DFT results

Within r2SCANh, BaMgTe₂O₇ [#40] is found to have a calculated widest DOS gap near the Fermi level EF of 3.602 eV and a calculated HOMO-LUMO gap of 3.602 eV.

Within DFT (LDA), Ga substituting for Si (site 2 of 3) in Si7CGe6 [R3] (1 in 14) is found to have a calculated widest DOS gap near the Fermi level EF of 0.467 eV and a calculated HOMO-LUMO gap of 0.000 eV.